anti-NiAs-type NbN, (10-10) slab, 10.3 Å film / DFT-LDA / density of states within about 0.2 eV of the Fermi level: 0.541 states/eV per atom
InGa2Al3P6 (space group P31m) / PET-MAD-S 1.6 (machine-learned potential) / shear modulus (Hill average): 44.94 GPa / Young's modulus (Hill average): 113.1 GPa / highest zone-centre vibration of the computed cell: 420.1 cm⁻¹ / energy of mixing from InAlP2 and GaAlP2 in the P3m1 structure: -5.363 meV/atom / Poisson's ratio (Hill average): 0.258 / Vickers hardness (empirical estimate): 6.786 GPa